| compound | symmetry | method | result |
|---|---|---|---|
| RuPoBr6 | P-1, No. 2 | HSE06+D3 | formation energy -0.42 eV per atom |
| CdTi2Se4 | C2/m, No. 12 | PBEsol+DMFT at 600 K with a fixed double counting, paramagnetic | paramagnet's gap by DMFT 0.0 eV; mass enhancement by DMFT 1.60; electronic heat capacity coefficient γ by DMFT, per formula unit 32.6 mJ/(mol K²); largest instantaneous local moment along one axis by DMFT 1.58 μB; paramagnet's largest lasting local moment along one axis by DMFT 0.53 μB |
| Fr2CsSb | Fm-3m, No. 225 | r²SCAN+rVV10 | volume 49.1 Å³ per atom |
| La2CuTiO6 | Pca21, No. 29 | HSE06 hybrid DFT | net magnetic moment 0.00 μB per atom |
| MnAl4 | Im-3m, No. 229 | r2SCAN meta-GGA | bulk modulus 81 GPa |
| Na3CrO4 | Pnma, No. 62 | r²SCAN+U | volume 14.8 Å³ per atom |
| Ni3Ir7 | C2/m, No. 12 | r2SCAN meta-GGA | formation energy 0.06 eV per atom |
| BiGeS4 | P21/c, No. 14 | r²SCAN+rVV10 | calculated band gap 0.81 eV |